Simulation summary

| Formula | Case | Method | Remark | Result |
|---|---|---|---|---|
| antipolar Pbca ZrO2 (100) slab in vacuum (6 cation layers) | indexed on a 10.1 × 5.3 × 5.1 Å cell, with 1 NH3 taken up on each face per 27 Å² cell | r2SCAN+rVV10 | not checked against measurements; sensitive to the arrangement of H; the k-mesh can miss a band edge | E_vac − E_CBM(bulk) averaged over both faces 1.42 eV |
| a free-standing (112) film of 6 cation layers cut from anatase (I41/amd) TiO2 | with 3 HF taken up on each face per 29 Å² cell | HSE06 on r2SCAN+rVV10 geometries | not checked against measurements; some molecules are loosely bound and turn easily; sensitive to the arrangement of H; the k-mesh can miss a band edge | E_vac − E_CBM(bulk) averaged over both faces 5.29 eV |
| free-standing (001) slab of polar orthorhombic (Pca21) Hf0.5Zr0.5O2 with 6 cation layers | polar axis c, Hf and Zr in alternate planes, in-plane lattice relaxed, with areas as cut, with 1 × (OH⁻ added on the positive face and H⁺ added on the negative face) per 26 Å² cell | HSE06 on r2SCAN+rVV10 geometries | not checked against measurements; sensitive to the arrangement of H; the k-mesh can miss a band edge | electron affinity E_vac − EC (bulk EC, surface with positive bound polarization charge) 1.82 eV; electron affinity χ of the negatively poled surface, referenced to the bulk conduction band minimum 1.57 eV |
| free-standing (010) slab of polar orthorhombic (Pca21) HfO2 with 6 cation layers | polar axis c, with 2 × (O replaced by 2 F) on each face per 26 Å² cell | one-shot HSE06 on r2SCAN+rVV10 orbitals and geometries | not checked against measurements; the k-mesh can miss a band edge | E_vac − E_CBM(bulk) averaged over both faces 2.16 eV |
| free-standing SnO2(001) thin film (rutile, P42/mnm, 7 cation layers) | bare | r2SCAN+rVV10 | not checked against measurements; the k-mesh can miss a band edge | E_vac − E_CBM(bulk) averaged over both faces 4.87 eV |
| unsupported ultrathin film of alpha-phase Al2O3 (corundum, R-3c) consisting of 6 cation layers parallel to (11-20) | indexed on a 4.8 × 4.8 × 13.0 Å cell, with 2 NH3 taken up on each face per 36 Å² cell | r2SCAN+rVV10 | not checked against measurements; the lowest empty level may be a vacuum state; sensitive to the arrangement of H; the k-mesh can miss a band edge | electron affinity E_vac − EC (avg. of both sides) 0.57 eV; computed band gap (counting any surface states) 4.38 eV |